Calculated properties

* β-HfMo2O8 (space group C2/c), (001) surface, ending in O over O and O: DFT-r2SCAN filled surface states above valence top 0.17 eV, tensile surface stress averaged over directions 2.3 N/m
* K3Ta3O6(BO3)2 (space group No. 189), (10-10) surface plane, half a layer of O termination above K: DFT-r2SCAN filled surface states above valence top 1.55 eV, tensile surface stress averaged over directions 2.5 N/m